Calculated properties

Calculations on gaseous GaF3(NCMe) (name: (acetonitrile)trifluorogallium) with binary-encounter-Bethe (BEB) theory on G0W0 levels//ωB97X-D3(BJ) (remark: not checked against measurements) yield a total cross section for ionization by electron impact at 200 eV of 10.9 Å², a total cross section for ionization by electron impact at 500 eV of 7.19 Å² and a total cross section for ionization by electron impact at 1000 eV of 4.61 Å².
With LAK with a full core hole on r²SCAN geometries, we obtain for an O atom (neighbours In at 2.07 Å (which has 5 O), In at 2.12 Å (5 O), In at 2.18 Å (6 O), In at 2.22 Å (6 O)) in amorphous InGaZnO_x (In/Ga/Zn molar ratio 10/1/1) (defect-free, quenched sample 6, 1 eV broadening, energy scale calibrated to ZnO's measured peak) (remark: such values missed their lab check; a learned potential made the glass) an O K-edge onset energy (σ = 0.25 Mb) of 531.91 eV, an O K-edge absorption centroid position in the 528–548 eV window of 538.48 eV, an O K-edge NEXAFS peak position (1st of 3) of 533.5 eV, an energy of the 2nd of 3 maxima in the oxygen K-edge X-ray absorption spectrum of 536.4 eV and an energy of the 3rd of 3 peaks in the O K-edge XAS spectrum of 539.3 eV.
With DFT-PBEsol, we obtain for randomly distributed Ag_Al substitutional defects in CuAl₂ (I4/mcm, No. 140) (11.9 per 100 lattice sites, or 18% of the Al sites) a g(EF), electronic density of states per atom at the Fermi level of 0.34 states/(eV atom).
With r²SCAN+rVV10 on rescaled r²SCAN geometries, we obtain for B bound to the Ti vacancy in Ti₂N (P4₂/mnm, No. 136) (B next to 1 N, including the vacancy's formation, B taken from α-rhombohedral B, removed Ti referred to the pure element) (remark: not checked against measurements) a solution energy without ZPE correction of 4.26 eV.
Calculations on the reaction Hf(C2H5)3* + F* + C2H6(g) → Hf(C2H5)4* + HF(g) at a top Hf atom (originally bonded to 6 F) on amorphous-phase HfF₄ (1.39 nm² cell) with r²SCAN+rVV10 (remark: not checked against measurements; one site of one small amorphous model) yield a reaction energy of ligand uptake of 3.94 eV.
With DFT-r2SCAN, we obtain for monolayer CuBiP₂Se₆ with a CuInP₂S₆-type structure (relaxed from a polar start, dipole pointing up) (remark: not checked against measurements) a lattice constant of 6.597 angstrom, a thickness d (outermost atomic plane to outermost atomic plane) of 3.59 angstrom, an out-of-plane 2D polarization (positive upward) of 2.43 pC/m and a V(top vacuum) − V(bottom vacuum) of 0.275 V.
With HISS, we obtain for hydrogen in an interstitial position in zinc-blende GaP (net spin 1 μB at charge 0 and 0 μB at charge -1, in a metastable form at charge -1) (remark: one charge is never the lowest (negative U); this method missed its lab check) an acceptor ionization energy (0/-) of 1.90 eV and an Ec − ε(0/-) of 0.64 eV.
Calculations on polar orthorhombic (Pca21) HfO2 with Gd on 6.25% of the cation sites and compensating vacancies on 1.56% of the O sites ((111) film at 0% biaxial strain, one quasi-random Hf30Gd2O63 cell, uniform polarization reversal with oxygen crossing the cation planes, through Pbcm) with r²SCAN+rVV10 yield a mean distance moved by the anions relative to the cations of 0.700 angstrom and a path-averaged effective charge of an anion of -2.04 e.
Calculations on the entrance-channel complex of the gas-phase abstraction Hf(N(CH₃)₂)4 + OH ⟶ Hf(CH₃NCH₂)(N(CH₃)₂)3 + H₂O (doublet) with r²SCAN-D4//ωB97X-D3(BJ) (remark: not checked against measurements) yield an enthalpy relative to the separated reactants at 298 K of -261.4 kJ mol⁻¹.
Calculations on an As atom (bonded to 3 H, and to Hf of the surface) of intact adsorbed AsH3 on HfO₂ (amorphous, 6.7 surface F per nm²) (coverage 0.84 per nm²) with r²SCAN+rVV10 (remark: one small patch, and a learned potential made the glass; the surface is metastable, as it has a lower form; a bond of the surface opens) yield a bonded As–H distance of 1.50 angstrom, an As–Hf(surf) bond length of 2.92 angstrom and a height h above the top non-H atom of the adsorbate-free slab of 0.1 angstrom.
With DFT-PBEsol, we obtain for zinc-blende Al₀.₇₅Sc₀.₂₅N co-doped with 4.17% Ca on the cation sublattice and 4.17% O on the anion sublattice (stress-free, one quasi-random Al34Sc12Ca2N46O2 cell) (remark: the same calculation in HSE06 missed its lab check) a calculated VBM–CBM gap (counting any defect levels) of 2.5 eV.
With PBEsol on r²SCAN geometries, we obtain for hafnium diffusion by exchange with a vacancy in NbC (Fm3̄m, No. 225) (on Nb's site, paired with a vacancy of Nb) (remark: not checked against measurements; the ideal crystal is unstable in this method; activation energies built on it missed their lab check) a 3D migration barrier of 5.40 eV and an energy of the highest solute–vacancy exchange transition state above the lowest-energy solute–vacancy pair of 5.40 eV.
Calculations on a C atom (in C5H2F6O2; bonded to 3 F and C; one of 2 alike) of reacted hexafluoroacetylacetone (enol) (turned into C5H3F6O3 (with OH from the slab, on Ge)) on dimerized Ge(100) (2×1) fully covered by OH/H pairs, one per dimer, with the OH groups in line along one side of the row (coverage 0.78 per nm²) with r²SCAN on r²SCAN+rVV10 geometries (remark: other products may be lower) yield an atoms-in-molecules (AIM) charge on C in the ground state of 1.86 e, a C Bader charge (core-hole state, incl. hole charge) of 0.92 e, an extra electrons in the adsorbate's Bader volumes with the core hole relative to the ground state (overestimate of charge transfer) of 0.21 and a range (max − min) of C 1s shifts over like atoms in the initial-state approximation of 0.23 eV.
Calculations on substitutional germanium on the nitrogen site in Nb₂N (P3̄1m, No. 162) (the lowest of the inequivalent sites) with PBEsol on r²SCAN geometries (remark: not checked against measurements) yield a solution energy of Ge relative to bulk Ge and N₂ of 5.66 eV.
With optB88-vdW on rev-vdW-DF2 geometries, we obtain for an ordered monolayer of the phosphonic acid C6H2F5O3P (R-PO(OH)2 → RPO3H* + ½ H2, R = pentafluorophenyl) on clean iridium (111) surface (3.14 molecules per nm², 2 per cell) (remark: not checked against measurements; noisy by about 0.05 eV) a work function of the bare surface of 5.77 eV.
Calculations on a Ga atom (neighbours O at 1.85, 1.88 and 1.90 Å; H at 2.07 Å; nearest metal Ga at 2.92 Å; 1.83 Å from the defect) with the most spin in its sphere at an O vacancy holding one H (charge 0; as H on metal; the missing O was bonded to 2 Ga and 1 Zn; nearest metals Ga at 1.8 Å, Ga at 1.9 Å, Zn at 2.1 Å, Zn at 3.5 Å and In at 3.7 Å) in amorphous InGaZnO_x (In/Ga/Zn molar ratio 1/4/1) with DFT-r2SCAN (remark: not checked against measurements; a learned potential made the glass; it may ionize in a larger cell; this method's Ga and In couplings were 30 to 70% too small in two measured radicals; the isotropic part lacks core polarization; this form is never the stable one in HSE06) yield an isotropic average Tr(A)/3 of the ⁶⁹Ga hyperfine tensor of 2742 MHz, a principal value of A(⁶⁹Ga) with the smallest magnitude of 2678 MHz, an intermediate-magnitude principal value of the ⁶⁹Ga hyperfine tensor of 2681 MHz and a principal value of A(⁶⁹Ga) with the largest magnitude of 2867 MHz.
With HISS, we obtain for substitutional nitrogen on the oxygen site in theta-Al₂O₃ (on the O site with 3 Al neighbours at a mean 1.79 Å, net spin 1 μB at charge 0 and 0 μB at charge -1, in a metastable form at charge -1) (remark: this method missed its lab check) an acceptor ionization energy (0/-) of 4.03 eV and an Ec − ε(0/-) of 3.80 eV.
With optB88-vdW//rev-vdW-DF2, we obtain for the reaction Ru(tmm)(CO)3* → Ru(tmm)(CO)2* + CO* on Al-terminated RuAl(100) precovered with 14.9 Al per nm² (1.61 nm² cell, tmm: trimethylenemethane) (remark: the same calculation in rev-vdW-DF2 missed its lab check on clean surfaces' barriers; the saddle has no imaginary mode on a rigid slab; the surface itself rearranges; the layer is metastable) an energy of the activated complex relative to the reactant in the gas phase of -2.48 eV.
Calculations on an O atom (bonded to 1 Si at 1.63 Å and 1 Zr at 1.94 Å with an angle of 130°; 3.1 Å from the defect's centre; 2.2 Å into the amorphous SiO2 from the SiO2/Hf0.5Zr0.5O2 interface nearest the channel's lower face) at interstitial H (charge -1; 2.5 Å into the amorphous SiO2 from the SiO2/Hf0.5Zr0.5O2 interface nearest the channel's lower face) in a stack of Hf₀.₅Zr₀.₅O₂/SiO₂ bilayer on (001) silicon with DFT-HSE06 (remark: one small model of the interface; atoms move off their sites) yield a ground-state O partial charge from intrinsic atomic orbitals of -0.82 e.
Calculations on one He atom on free-standing graphene with a 16-atom hole (four rings, fused as in pyrene) whose 10 rim atoms each carry one F (in its physisorption well) with RPBE-D3(0) on r²SCAN+rVV10 geometries (remark: the spin state depends on the k-mesh) yield a total spin moment Ms of 0.01 Bohr magnetons.
Calculations on an O atom (bonded to 2 Si at 1.61 to 1.65 Å with an angle of 134°; 3.4 Å from the defect's centre; 1.3 Å into the amorphous SiO2 from the interface) at a Ge dangling bond (backed by two Si and one Ge) (charge -1; 0.7 Å into the Si0.5Ge0.5 from the interface) in a stack of SiO₂ film on a relaxed Si₀.₅Ge₀.₅(001) substrate with r²SCAN ΔSCF on HSE06 geometries (remark: atoms' shifts narrowly missed their lab check; one small model of the interface; the alloy is an ordered stand-in) yield an O 1s binding energy shift with respect to the same atom without the defect of -0.74 eV.
Calculations on interstitial Mg in wurtzite AlN (P63mc) (neutral, 1e20 defects/cm³) with PBEsol (partly with r²SCAN force constants) + T-matrix and Boltzmann transport (remark: the same calculation in r2SCAN missed its lab check) yield an in-plane (⊥ c) lattice thermal conductivity at 300 K of 108 W/m·K and a lattice contribution to the thermal conductivity in the c direction at 300 K of 93.1 W/m·K.
With HSE06-D3(BJ)//r²SCAN+rVV10, we obtain for a neutral Te atom on Si's site in clean Si(001)-2×1, strained by −1.5% in its plane (2.29 nm² cell) (remark: r2SCAN+rVV10 missed its lab check; its electronic state is in doubt; may include the trapping of the dopant's carrier) a layer-9-to-layer-2 segregation energy, negative values favour segregation of -1.65 eV, a segregation energy from the ninth to the third atomic layer (between the dimer rows), negative if favourable of -0.81 eV, an energy change on moving the atom from the ninth to the fourth layer, between dimer rows of -0.66 eV and an energy change on moving the atom from the ninth to the sixth layer of -0.32 eV.
Calculations on an unsupported 5-cation-layer Hf₀.₅Zr₀.₅O₂ (211) slab cleaved from the antipolar Pbca phase (indexed on a 10.0 × 5.2 × 5.1 Å cell, Hf and Zr in alternate planes, at -3% biaxial strain, bare) with r²SCAN+rVV10 (remark: not checked against measurements) yield an avg. cation Bader charge, cation layer no. 1 from higher-vacuum-level surface of 2.63 e, an avg. cation Bader charge, cation layer no. 2 from higher-vacuum-level surface of 2.66 e, an avg. cation Bader charge, cation layer no. 3 from higher-vacuum-level surface of 2.66 e, an avg. cation Bader charge, cation layer no. 4 from higher-vacuum-level surface of 2.66 e and an avg. cation Bader charge, cation layer no. 5 from higher-vacuum-level surface of 2.63 e.